Computed values

La$_{2}$PdZn$_{7}$ in P$\bar{4}$m2, No. 115 | r2SCAN (remark: metallic, and in good metals electrons carry most of the heat) | bulk-to-shear modulus ratio: 4.10 | longitudinal sound velocity: 3.82 km s⁻¹ | shear wave velocity: 1.64 km s⁻¹ | average sound velocity: 1.85 km s⁻¹ | Debye temperature (Θ$_{D}$): 205 K | theoretical minimum κ$_{L}$: 0.55 W/(m·K)